[TASK] F-decorated V_S near the interface between amorphous SiO₂ and monolayer MoS₂, 1.5 Å from interface 1, on the MoS₂ monolayer side (remark: one site in one model; shallow levels aren't counted): lowest-energy charge state when the Fermi level lies at the monolayer MoS₂ valence-band edge = 1 e, net charge of the most stable defect state when the Fermi level is aligned with the CBM of the MoS₂ monolayer = 0.00 e